crystal; symmetry; system; functional; remark; electron affinity (EA) [eV]; experiment
TiGeO4(010) surface; #65; d_slab = 9.6 Å; LDA+U; -; 6.57; -
rock-salt MgS; Fm-3m; (001) surface, 15.5 Å film; HSE06@PBE; -; 2.26; -
hafnium(IV) oxide; -; slab cut parallel to the (100) plane, ~8 Å thick, outermost O replaced by S; DFT-PBEsol; -; 5.05; -
BiSbTe3; #160; nanosheet, 1 ML; PBE+D3; doubtful; 4.21; -
TiAsCl; #156; nanosheet, 3 ML; rev-vdW-DF2; doubtful; 4.69; -
GaScN2(010) surface; #26; d_slab = 17.8 Å; DFT-PBEsol; -; 2.13; -
AlGaInP3(010) surface; #44; d_slab = 6.0 Å; DFT-r2SCAN; -; 4.84; -
RbC2N3; -; slab cut parallel to the (100) plane, ~9 Å thick, outermost N replaced by P; DFT (LDA); -; 2.38; -
W2S3Se; -; nanosheet; revPBE; doubtful; 3.26; -
magnesium silicon nitride(11-20) surface; #156; d_slab = 4.7 Å; DFT-r2SCAN; -; 3.46; -
AlGaO3(0001) surface; #148; d_slab = 17.7 Å; BLYP; -; 2.57; -
α-germanium(II) telluride(11-20) surface; -; d_slab = 4.2 Å; DFT-PBEsol; -; 3.95; GeTe (R3m): electron affinity = 4.2 eV (2e+20 carriers per cm³, from Al-Al2O3-GeTe junction, tunnelling)
NaRbHI(110) surface; #99; d_slab = 6.1 Å; HSE06@PBE; -; 1.17; -
rock salt lithium chloride(110) surface; -; d_slab = 5.4 Å; DFT-r2SCAN; -; 1.34; -
SnCdNa2S4(001) surface; #121; d_slab = 16.4 Å; DFT-PBEsol; -; 5.61; -
GaInS2; #160; nanosheet, 3 ML; SCAN; doubtful; 5.30; -
dicalcium nitride hydride(11-20) surface; #164; d_slab = 3.5 Å; PBEsol+D3; -; 1.16; -
zinc blende gallium mononitride(110) surface; #216; d_slab = 8.0 Å; DFT-PBEsol; -; 4.27; GaN (P63mc): electron affinity = 4.1 eV
ZnCdMg2O4(11-20) surface; #156; d_slab = 5.0 Å; DFT-r2SCAN; -; 3.53; -
cubic strontium difluoride(111) surface; -; d_slab = 6.6 Å; HSE06@PBE; -; 1.14; -
tungsten(IV) sulfide; -; V_S^× defect in a sheet, 36-atom supercell; DFT-PBEsol; -; 4.37; -
In4O3Te3(010) surface; #8; d_slab = 6.3 Å; DFT-r2SCAN; -; 4.71; -
beta-gallium sesquioxide(110) surface; -; d_slab = 12.0 Å; PBE0@PBE; doubtful: the cells may differ in a second way, such as a distortion that only some of them made, so their differences needn't come from the stated change; 4.38; Ga2O3 (C2/m): electron affinity = 4 eV
Pt4SeS7; #156; nanosheet, 1 ML; r2SCAN+D3(BJ); doubtful; 4.67; -
Sr2NI; R-3m; (11-20) surface, 4.0 Å film; DFT-PBEsol; -; 1.84; -
HgGeBr6; -; nanosheet; DFT (LDA); -; 5.66; -
AlGa2In2As5(11-20) surface; #160; d_slab = 8.4 Å; DFT-r2SCAN; -; 3.89; -
ZnMgO2(11-20) surface; #156; d_slab = 8.2 Å; DFT (LDA); -; 4.07; -
vacancy-ordered double perovskite dicesium tin hexaiodide(111) surface; -; d_slab = 20.0 Å; PBEsol+D3(BJ); -; 5.47; -
B2NP; -; (11-20) film, about 7 Å thick (on the ordered crystal's own axes); DFT-PBEsol; -; 4.93; -
diantimony tritelluride; -; nanosheet, -0.5% in-plane biaxial strain; DFT (LDA); -; 4.36; -
Al2PSb(11-20) surface; #160; d_slab = 10.3 Å; DFT-PBEsol; -; 4.64; -